the InAg₂BS₄(100) surface (space group I4̄, #82) (film 13.9 angstroms in thickness) was studied in SevenNet-l3i5 (machine-learned potential), where its surface energy equals 0.46 J/m².
Within HISS, the (11-20) surface of MgYAlGe2 (space group P3m1) (6.4 Å film) (remark: doubtful: it includes the strain energy of another functional's geometry) is found to have a surface energy of 1.20 J/m².
The (001) surface of Ta2Mo9 (space group P-1) (13.6 Å film) was studied in DFT-r2SCAN, where its surface energy equals 3.60 J/m².
The (11-20) surface of Sc4Ag2ZnGa (space group R-3m) (9.5 Å film) was studied in DFT-r2SCAN, where its surface energy equals 1.32 J/m².
The (101) surface of Lu2MoO6 (space group I-42m) (11.6 Å film) was studied in DFT-PBEsol, where its surface energy equals 0.86 J/m².
the VSi₂O₆(001) surface (space group C2/c, #15) (film 10.0 angstroms in thickness) was studied in CHGNet 0.3.0 (machine-learned potential), where its surface energy equals 1.00 J/m².
Within DFT-r2SCAN, the AlCuNb(110) surface (space group I4mm, #107) (film 4.1 angstroms in thickness) is found to have a surface energy of 1.87 J/m².
the Sn₂Zn₂Y(001) surface (space group Cmcm, #63) (film 6.5 angstroms in thickness) was studied in DFT (LDA) (remark: doubtful: it includes the strain energy of another functional's geometry), where its surface energy equals 1.28 J/m².
the CuLuSi(112̄0) surface (space group P6₃/mmc, #194) (film 6.1 angstroms in thickness) was studied in DFT-HSE06 (remark: doubtful: it includes the strain energy of another functional's geometry), where its surface energy equals 1.84 J/m².
Within PET-MAD-S 1.6 (machine-learned potential), the Sn₂AgAu₃(100) surface (space group Cmcm, #63) (film 12.0 angstroms in thickness) (remark: doubtful: the cells may differ in a second way, such as a distortion that only some of them made, so their differences needn't come from the stated change) is found to have a surface energy of 0.61 J/m².
Within PET-MAD-S 1.6 (machine-learned potential), the Al₄PtIr₃(110) surface (space group P4/mmm, #123) (film 10.3 angstroms in thickness) is found to have a surface energy of 2.14 J/m².
the delta-Ni₂Al₃(112̄0) surface (film 6.0 angstroms in thickness) was studied in DFT-PBEsol, where its surface energy equals 1.88 J/m².